Relaxed structures from a DFT study of S on N's site at the threading edge (a-type) dislocation in GaN (P63mc)

They can include metastable forms and reference structures, such as a clean host or a free molecule. Learned potentials proposed many of the starting structures, and made any amorphous part.

The defect in the dipole's cell (Ga340N339S, charge +1), relaxed in r2SCAN:
680
Lattice="27.1075 0 -0.0001 1.6682 27.6389 -0.0003 0 0 10.3674" pbc="T T T"
Ga 19.481 0.199 0.001
Ga 22.834 0.238 0
Ga 16.125 0.29 0.001
Ga 26.227 0.389 0
Ga 12.728 0.489 0.001
Ga 2.534 0.559 0
Ga 5.941 0.7 0
Ga 9.319 0.673 0
Ga 9.176 14.58 -0.001
Ga 1.449 17.222 0
Ga 13.766 17.231 0.001
Ga 4.503 17.368 0.004
Ga 10.719 17.372 0.006
Ga 23.852 19.729 -0.001
Ga 18.463 19.752 0.001
Ga 26.846 19.943 0.001
Ga 15.467 19.966 0.003
Ga 2.805 20.093 0
Ga 12.41 20.11 0.002
Ga 21.129 22.33 0.042
Ga 24.704 22.533 0.003
Ga 17.58 22.568 0.004
Ga 28.088 22.732 -0.001
Ga 14.216 22.775 0
Ga 4.279 22.907 -0.001
Ga 7.614 22.927 0.005
Ga 10.939 22.933 0
Ga 19.441 25.139 0.006
Ga 22.842 25.114 0.006
Ga 26.266 25.289 0.002
Ga 16.022 25.351 0.003
Ga 2.554 25.479 0.001
Ga 5.94 25.603 0.001
Ga 9.285 25.632 0.001
Ga 12.642 25.553 0.001
Ga 7.613 17.14 0.106
Ga 21.164 19.181 0.126
Ga 5.781 20.312 0.103
Ga 9.443 20.319 0.104
N 18.025 8.427 1.946
N 21.158 8.382 1.945
N 24.297 8.431 1.945
N 14.93 8.562 1.945
N 27.403 8.572 1.943
N 3.317 8.794 1.934
N 11.913 8.773 1.938
N 6.135 9.188 1.885
N 9.094 9.168 1.889
N 19.626 11.175 1.937
N 22.693 11.173 1.936
N 16.586 11.306 1.939
N 25.738 11.304 1.937
N 1.624 11.534 1.936
N 13.597 11.528 1.938
N 4.559 11.821 1.922
N 10.667 11.808 1.924
N 7.617 11.933 1.919
N 21.158 13.918 1.925
N 18.144 14.032 1.93
N 24.177 14.021 1.928
N 15.177 14.287 1.939
N 27.147 14.281 1.936
N 3.019 14.522 1.935
N 12.201 14.52 1.937
N 6.068 14.645 1.933
N 9.161 14.644 1.934
N 19.675 16.715 1.913
N 22.644 16.698 1.91
N 16.754 17.04 1.936
N 25.565 17.021 1.933
N 1.452 17.246 1.94
N 13.763 17.256 1.942
N 4.511 17.383 1.941
N 10.711 17.388 1.943
N 21.166 19.482 1.918
N 18.424 19.78 1.931
N 23.894 19.756 1.928
N 15.431 19.979 1.942
N 26.882 19.953 1.938
N 2.867 20.091 1.943
N 12.349 20.111 1.946
N 19.482 0.173 1.967
N 22.834 0.207 1.966
N 16.127 0.26 1.968
N 26.229 0.348 1.963
N 2.534 0.519 1.964
N 12.727 0.452 1.967
N 9.318 0.645 1.971
N 5.941 0.67 1.97
N 17.841 2.92 1.962
N 21.153 2.892 1.96
N 14.501 3.035 1.964
N 24.481 2.95 1.96
N 0.748 3.084 1.961
N 11.098 3.233 1.968
N 4.168 3.27 1.967
N 7.635 3.443 1.981
N 19.528 5.627 1.955
N 22.786 5.633 1.955
N 16.265 5.698 1.958
N 26.067 5.716 1.956
N 12.963 5.847 1.962
N 2.286 5.875 1.96
N 5.703 6.147 1.971
N 9.56 6.118 1.974
N 7.613 17.398 1.993
N 6.001 20.184 1.998
N 9.223 20.192 1.999
N 21.133 22.318 2.001
N 17.571 22.542 1.969
N 24.715 22.505 1.966
N 28.108 22.702 1.958
N 4.317 22.843 1.955
N 14.197 22.751 1.961
N 7.613 22.896 1.958
N 10.902 22.875 1.957
N 19.442 25.113 1.976
N 22.842 25.088 1.975
N 16.019 25.317 1.968
N 26.271 25.251 1.965
N 2.565 25.432 1.961
N 12.633 25.514 1.965
N 5.94 25.565 1.963
N 9.284 25.598 1.965
Ga 19.491 2.025 2.592
Ga 16.151 2.111 2.592
Ga 22.825 2.055 2.591
Ga 26.193 2.187 2.592
Ga 12.765 2.3 2.595
Ga 2.492 2.361 2.594
Ga 5.926 2.533 2.597
Ga 9.337 2.508 2.598
Ga 21.157 4.734 2.59
Ga 17.88 4.762 2.591
Ga 24.443 4.79 2.59
Ga 0.658 4.919 2.59
Ga 14.582 4.876 2.591
Ga 4.053 5.109 2.594
Ga 11.207 5.074 2.596
Ga 7.645 5.31 2.634
Ga 16.432 7.536 2.592
Ga 19.577 7.465 2.591
Ga 22.742 7.471 2.591
Ga 25.897 7.552 2.591
Ga 1.898 7.695 2.591
Ga 13.334 7.673 2.593
Ga 4.909 7.905 2.591
Ga 10.321 7.883 2.593
Ga 21.159 10.212 2.59
Ga 18.07 10.26 2.591
Ga 24.252 10.263 2.59
Ga 15.024 10.401 2.591
Ga 27.306 10.409 2.59
Ga 3.191 10.63 2.587
Ga 12.035 10.614 2.588
Ga 6.111 10.972 2.586
Ga 9.115 10.958 2.587
Ga 19.623 12.994 2.587
Ga 22.693 12.992 2.587
Ga 16.592 13.137 2.588
Ga 25.731 13.133 2.587
Ga 1.6 13.374 2.586
Ga 13.62 13.37 2.587
Ga 4.57 13.625 2.593
Ga 10.654 13.616 2.594
Ga 7.614 13.726 2.592
Ga 21.156 15.72 2.58
Ga 18.13 15.849 2.583
Ga 24.189 15.835 2.582
Ga 15.194 16.131 2.588
Ga 27.128 16.121 2.586
Ga 3.009 16.344 2.591
Ga 12.21 16.345 2.593
Ga 9.181 16.45 2.612
Ga 6.045 16.45 2.611
Ga 19.713 18.521 2.568
Ga 22.606 18.499 2.566
Ga 16.861 18.884 2.589
Ga 25.454 18.861 2.587
Ga 1.355 19.078 2.592
Ga 13.857 19.091 2.594
Ga 4.438 19.201 2.608
Ga 10.784 19.207 2.61
Ga 7.613 19.263 2.573
Ga 19.223 21.496 2.578
Ga 23.058 21.461 2.577
Ga 15.816 21.786 2.582
Ga 26.48 21.753 2.58
Ga 2.692 21.919 2.588
Ga 12.518 21.942 2.589
Ga 5.975 22.039 2.607
Ga 9.252 22.047 2.608
Ga 21.138 24.186 2.591
Ga 24.597 24.336 2.589
Ga 17.683 24.378 2.59
Ga 28.012 24.531 2.589
Ga 14.284 24.588 2.59
Ga 4.276 24.683 2.592
Ga 7.617 24.746 2.591
Ga 10.943 24.719 2.594
Ga 22.828 26.95 2.592
Ga 19.46 26.976 2.592
Ga 26.227 27.091 2.591
Ga 16.059 27.163 2.592
Ga 2.528 27.269 2.592
Ga 5.93 27.416 2.592
Ga 12.659 27.364 2.593
Ga 9.293 27.453 2.593
Ga 7.608 8.446 2.715
N 21.158 4.749 4.547
N 17.883 4.777 4.549
N 24.442 4.808 4.547
N 0.653 4.941 4.548
N 16.439 7.532 4.537
N 19.579 7.466 4.538
N 22.74 7.474 4.537
N 25.89 7.551 4.535
N 1.879 7.686 4.53
N 13.352 7.661 4.533
N 4.873 7.881 4.519
N 10.354 7.858 4.523
N 7.606 8.157 4.508
N 18.063 10.249 4.532
N 21.159 10.205 4.531
N 24.258 10.253 4.531
N 15.014 10.383 4.532
N 27.314 10.393 4.53
N 3.201 10.614 4.526
N 12.024 10.596 4.529
N 6.126 10.937 4.503
N 9.099 10.92 4.506
N 19.615 12.979 4.523
N 22.7 12.978 4.523
N 16.573 13.116 4.527
N 25.75 13.113 4.525
N 13.6 13.35 4.53
N 1.62 13.355 4.528
N 4.589 13.61 4.524
N 10.634 13.6 4.526
N 7.614 13.715 4.521
N 21.155 15.695 4.508
N 18.107 15.821 4.514
N 24.211 15.808 4.512
N 15.179 16.109 4.53
N 27.143 16.101 4.528
N 3.028 16.332 4.533
N 12.191 16.331 4.535
N 6.06 16.449 4.536
N 9.165 16.448 4.537
N 22.637 18.443 4.477
N 19.678 18.463 4.481
N 25.45 18.84 4.526
N 16.864 18.861 4.529
N 1.36 19.065 4.538
N 13.851 19.076 4.54
N 4.453 19.199 4.542
N 10.769 19.204 4.543
N 7.614 19.259 4.535
N 19.491 2.045 4.555
N 16.149 2.133 4.556
N 22.827 2.078 4.554
N 26.196 2.217 4.553
N 12.761 2.328 4.559
N 2.494 2.393 4.557
N 9.333 2.53 4.568
N 5.928 2.555 4.567
N 14.586 4.893 4.551
N 4.049 5.135 4.558
N 11.209 5.099 4.56
N 7.64 5.322 4.592
N 19.216 21.519 4.566
N 23.065 21.49 4.564
N 15.815 21.793 4.555
N 26.48 21.764 4.552
N 2.698 21.925 4.551
N 12.513 21.945 4.552
N 5.98 22.032 4.552
N 9.249 22.039 4.552
N 21.137 24.195 4.573
N 17.679 24.407 4.56
N 24.6 24.369 4.559
N 14.278 24.609 4.556
N 28.017 24.558 4.553
N 4.282 24.7 4.554
N 10.938 24.73 4.556
N 7.618 24.755 4.555
N 19.457 26.997 4.563
N 22.829 26.971 4.562
N 26.232 27.123 4.556
N 16.052 27.192 4.559
N 2.533 27.3 4.555
N 5.934 27.439 4.558
N 12.652 27.387 4.56
N 9.291 27.472 4.559
Ga 7.613 17.39 5.13
Ga 5.997 20.188 5.128
Ga 9.228 20.195 5.129
Ga 19.481 0.198 5.185
Ga 22.835 0.237 5.184
Ga 16.124 0.289 5.185
Ga 26.23 0.385 5.184
Ga 12.725 0.486 5.184
Ga 2.534 0.557 5.184
Ga 5.941 0.698 5.184
Ga 9.318 0.671 5.184
Ga 17.841 2.941 5.182
Ga 21.154 2.913 5.182
Ga 24.481 2.976 5.181
Ga 0.746 3.116 5.181
Ga 14.501 3.061 5.181
Ga 4.167 3.306 5.18
Ga 11.098 3.265 5.181
Ga 7.635 3.456 5.182
Ga 19.53 5.636 5.179
Ga 22.785 5.644 5.179
Ga 16.271 5.706 5.178
Ga 26.062 5.729 5.176
Ga 2.277 5.887 5.171
Ga 12.972 5.855 5.173
Ga 9.559 6.14 5.17
Ga 5.704 6.175 5.168
Ga 18.027 8.418 5.181
Ga 21.158 8.377 5.181
Ga 24.295 8.424 5.18
Ga 14.935 8.546 5.182
Ga 27.397 8.558 5.18
Ga 11.922 8.748 5.18
Ga 3.307 8.771 5.178
Ga 6.163 9.132 5.157
Ga 9.062 9.109 5.159
Ga 19.622 11.159 5.181
Ga 22.697 11.158 5.181
Ga 16.577 11.285 5.181
Ga 25.747 11.285 5.18
Ga 1.632 11.51 5.178
Ga 13.589 11.502 5.179
Ga 4.576 11.79 5.174
Ga 10.649 11.776 5.176
Ga 7.616 11.905 5.174
Ga 21.158 13.895 5.179
Ga 18.13 14.006 5.18
Ga 24.19 13.996 5.179
Ga 15.164 14.261 5.179
Ga 27.16 14.256 5.177
Ga 3.03 14.497 5.18
Ga 12.19 14.494 5.182
Ga 6.072 14.624 5.186
Ga 9.155 14.622 5.186
Ga 19.66 16.669 5.178
Ga 22.657 16.654 5.176
Ga 16.748 17.017 5.179
Ga 25.57 17 5.177
Ga 1.453 17.225 5.182
Ga 13.761 17.233 5.184
Ga 4.505 17.367 5.195
Ga 10.717 17.371 5.196
Ga 23.856 19.729 5.183
Ga 18.459 19.752 5.185
Ga 26.859 19.943 5.183
Ga 15.453 19.966 5.185
Ga 2.852 20.092 5.189
Ga 12.363 20.109 5.19
Ga 21.129 22.33 5.226
Ga 24.707 22.532 5.187
Ga 17.577 22.567 5.188
Ga 28.097 22.726 5.182
Ga 14.206 22.77 5.183
Ga 4.309 22.867 5.187
Ga 7.614 22.924 5.193
Ga 10.91 22.894 5.188
Ga 19.44 25.138 5.19
Ga 22.842 25.113 5.189
Ga 16.019 25.348 5.186
Ga 26.269 25.286 5.186
Ga 2.563 25.467 5.184
Ga 12.634 25.541 5.184
Ga 5.941 25.597 5.184
Ga 9.285 25.627 5.184
Ga 21.164 19.182 5.308
N 22.834 0.207 7.149
N 26.229 0.348 7.146
N 2.534 0.519 7.148
N 17.841 2.92 7.145
N 21.153 2.892 7.144
N 24.481 2.95 7.144
N 14.501 3.034 7.147
N 0.748 3.083 7.145
N 19.528 5.627 7.139
N 22.786 5.633 7.138
N 16.265 5.698 7.141
N 26.067 5.716 7.14
N 12.963 5.847 7.146
N 2.286 5.875 7.144
N 18.025 8.427 7.13
N 21.158 8.382 7.129
N 24.297 8.431 7.128
N 14.93 8.562 7.129
N 27.403 8.572 7.127
N 3.317 8.794 7.117
N 11.913 8.773 7.121
N 6.134 9.189 7.069
N 9.095 9.168 7.072
N 19.626 11.175 7.121
N 22.693 11.173 7.12
N 16.586 11.307 7.122
N 25.738 11.304 7.121
N 1.624 11.535 7.12
N 13.597 11.529 7.122
N 4.559 11.822 7.104
N 10.667 11.809 7.106
N 7.617 11.934 7.102
N 21.158 13.918 7.108
N 18.144 14.032 7.114
N 24.177 14.021 7.112
N 15.177 14.287 7.122
N 27.147 14.281 7.12
N 3.019 14.524 7.119
N 12.202 14.522 7.121
N 6.07 14.649 7.121
N 9.159 14.648 7.122
N 19.675 16.715 7.096
N 22.644 16.698 7.094
N 16.753 17.04 7.12
N 25.566 17.021 7.117
N 1.454 17.245 7.123
N 13.761 17.255 7.125
N 4.514 17.387 7.138
N 7.613 17.396 7.074
N 10.708 17.392 7.139
N 21.166 19.482 7.1
N 18.423 19.78 7.114
N 23.894 19.756 7.111
N 15.43 19.979 7.124
N 26.883 19.953 7.121
N 2.87 20.092 7.132
N 12.345 20.112 7.134
N 5.997 20.186 7.077
N 9.227 20.194 7.078
N 24.715 22.505 7.15
N 28.108 22.702 7.141
N 4.318 22.841 7.143
N 14.197 22.751 7.144
N 10.9 22.872 7.145
N 26.271 25.251 7.149
N 2.565 25.431 7.144
N 12.632 25.513 7.148
N 5.942 25.564 7.147
N 9.282 25.597 7.149
N 19.482 0.173 7.151
N 16.127 0.26 7.151
N 12.727 0.452 7.151
N 9.318 0.644 7.155
N 5.941 0.67 7.154
N 11.098 3.233 7.152
N 4.168 3.27 7.15
N 7.635 3.443 7.165
N 5.703 6.147 7.155
N 9.559 6.118 7.157
N 21.133 22.318 7.185
N 17.571 22.542 7.152
N 7.613 22.891 7.153
N 19.442 25.113 7.16
N 22.842 25.088 7.159
N 16.019 25.317 7.151
Ga 7.614 19.263 7.446
Ga 22.606 18.499 7.749
Ga 19.491 2.025 7.775
Ga 16.151 2.111 7.776
Ga 22.825 2.055 7.775
Ga 26.193 2.186 7.775
Ga 12.765 2.299 7.778
Ga 2.492 2.361 7.778
Ga 5.926 2.533 7.781
Ga 9.337 2.508 7.781
Ga 21.157 4.734 7.774
Ga 17.88 4.763 7.774
Ga 24.443 4.79 7.773
Ga 0.659 4.919 7.774
Ga 14.582 4.876 7.774
Ga 4.053 5.109 7.778
Ga 11.207 5.074 7.779
Ga 7.645 5.31 7.817
Ga 16.432 7.536 7.776
Ga 19.577 7.465 7.775
Ga 22.742 7.471 7.774
Ga 25.897 7.552 7.774
Ga 1.898 7.696 7.775
Ga 13.334 7.673 7.777
Ga 4.909 7.905 7.774
Ga 10.321 7.883 7.776
Ga 21.159 10.212 7.774
Ga 18.07 10.26 7.775
Ga 24.252 10.263 7.774
Ga 15.024 10.401 7.775
Ga 27.306 10.409 7.773
Ga 3.191 10.63 7.769
Ga 12.035 10.614 7.77
Ga 6.111 10.973 7.769
Ga 9.115 10.958 7.77
Ga 19.623 12.994 7.771
Ga 22.693 12.992 7.77
Ga 16.592 13.137 7.772
Ga 25.731 13.133 7.77
Ga 1.601 13.375 7.769
Ga 13.62 13.371 7.771
Ga 4.571 13.627 7.769
Ga 10.653 13.617 7.77
Ga 7.614 13.726 7.774
Ga 21.156 15.72 7.764
Ga 18.13 15.85 7.766
Ga 24.189 15.835 7.765
Ga 15.193 16.131 7.77
Ga 27.13 16.121 7.769
Ga 3.013 16.347 7.776
Ga 12.207 16.347 7.778
Ga 6.069 16.463 7.766
Ga 9.156 16.463 7.767
Ga 19.713 18.522 7.751
Ga 16.861 18.885 7.772
Ga 25.455 18.862 7.769
Ga 1.356 19.077 7.769
Ga 13.855 19.09 7.771
Ga 4.46 19.219 7.766
Ga 10.762 19.226 7.768
Ga 19.223 21.495 7.761
Ga 23.058 21.461 7.76
Ga 15.816 21.785 7.764
Ga 26.48 21.753 7.762
Ga 2.691 21.919 7.768
Ga 12.519 21.943 7.77
Ga 5.972 22.011 7.762
Ga 9.255 22.02 7.763
Ga 21.138 24.186 7.775
Ga 24.597 24.336 7.772
Ga 17.683 24.378 7.773
Ga 28.012 24.532 7.771
Ga 14.284 24.588 7.773
Ga 4.277 24.682 7.77
Ga 7.617 24.742 7.776
Ga 10.942 24.717 7.771
Ga 22.828 26.95 7.775
Ga 19.46 26.976 7.776
Ga 26.227 27.091 7.775
Ga 16.059 27.163 7.776
Ga 2.528 27.268 7.775
Ga 5.931 27.415 7.775
Ga 12.658 27.363 7.776
Ga 9.292 27.452 7.776
Ga 7.608 8.446 7.897
N 19.491 2.045 9.739
N 16.149 2.134 9.74
N 22.827 2.079 9.737
N 26.194 2.219 9.736
N 12.762 2.33 9.743
N 2.494 2.394 9.741
N 21.158 4.749 9.731
N 17.883 4.777 9.732
N 24.442 4.809 9.73
N 0.653 4.941 9.732
N 14.587 4.894 9.734
N 4.048 5.135 9.741
N 11.21 5.098 9.744
N 16.439 7.532 9.721
N 19.579 7.466 9.722
N 22.74 7.474 9.721
N 25.889 7.551 9.718
N 1.877 7.685 9.713
N 13.353 7.66 9.716
N 4.872 7.879 9.703
N 10.355 7.856 9.706
N 7.606 8.154 9.69
N 18.064 10.248 9.715
N 21.159 10.205 9.715
N 24.257 10.253 9.714
N 15.016 10.383 9.715
N 27.313 10.392 9.713
N 3.196 10.608 9.708
N 12.028 10.59 9.711
N 6.124 10.933 9.687
N 9.101 10.915 9.689
N 19.615 12.979 9.707
N 22.7 12.977 9.706
N 16.575 13.115 9.71
N 25.748 13.112 9.708
N 13.604 13.349 9.714
N 1.616 13.355 9.712
N 4.572 13.592 9.701
N 10.651 13.581 9.703
N 7.614 13.704 9.706
N 21.155 15.695 9.692
N 18.108 15.82 9.698
N 24.209 15.807 9.696
N 15.181 16.107 9.714
N 27.141 16.1 9.712
N 3.026 16.332 9.717
N 12.193 16.331 9.719
N 6.047 16.412 9.714
N 9.178 16.41 9.715
N 22.635 18.442 9.661
N 19.68 18.463 9.664
N 25.442 18.839 9.709
N 16.872 18.86 9.712
N 1.337 19.059 9.716
N 13.875 19.07 9.718
N 4.418 19.212 9.724
N 10.804 19.217 9.725
S 7.614 19.259 9.708
N 19.218 21.52 9.749
N 23.063 21.49 9.747
N 15.82 21.793 9.738
N 26.475 21.765 9.736
N 2.687 21.932 9.734
N 12.524 21.951 9.736
N 5.949 22.061 9.732
N 9.279 22.068 9.732
N 17.68 24.408 9.744
N 24.598 24.37 9.742
N 14.281 24.613 9.739
N 28.013 24.562 9.736
N 4.273 24.724 9.733
N 7.618 24.757 9.739
N 10.947 24.753 9.734
N 19.458 26.997 9.746
N 22.829 26.972 9.745
N 26.23 27.125 9.739
N 16.054 27.194 9.743
N 2.529 27.308 9.738
N 5.935 27.442 9.741
N 12.655 27.395 9.742
N 9.291 27.475 9.743
N 9.333 2.531 9.752
N 5.928 2.557 9.751
N 7.64 5.322 9.776
N 21.137 24.196 9.757
Ga 6.162 9.128 10.34
Ga 9.063 9.106 10.343
Ga 17.842 2.941 10.365
Ga 21.153 2.913 10.365
Ga 24.48 2.978 10.364
Ga 0.746 3.117 10.364
Ga 14.503 3.062 10.365
Ga 4.167 3.307 10.364
Ga 11.098 3.266 10.365
Ga 7.635 3.457 10.366
Ga 19.53 5.636 10.363
Ga 22.785 5.645 10.362
Ga 16.271 5.706 10.362
Ga 26.061 5.729 10.36
Ga 2.277 5.886 10.355
Ga 12.972 5.854 10.357
Ga 9.559 6.139 10.353
Ga 5.703 6.173 10.352
Ga 18.027 8.418 10.365
Ga 21.158 8.377 10.364
Ga 24.295 8.424 10.364
Ga 14.936 8.545 10.365
Ga 27.397 8.557 10.363
Ga 11.924 8.745 10.364
Ga 3.305 8.767 10.362
Ga 19.622 11.159 10.365
Ga 22.696 11.158 10.364
Ga 16.578 11.285 10.365
Ga 25.746 11.284 10.364
Ga 1.63 11.509 10.361
Ga 13.591 11.501 10.363
Ga 4.57 11.778 10.359
Ga 10.655 11.765 10.361
Ga 7.616 11.894 10.359
Ga 21.158 13.895 10.363
Ga 18.131 14.005 10.364
Ga 24.189 13.996 10.363
Ga 15.167 14.26 10.363
Ga 27.157 14.255 10.361
Ga 3.025 14.495 10.364
Ga 12.195 14.492 10.366
Ga 6.051 14.581 10.366
Ga 19.661 16.668 10.361
Ga 22.657 16.654 10.36
Ga 16.75 17.016 10.362
Ga 25.568 17 10.361
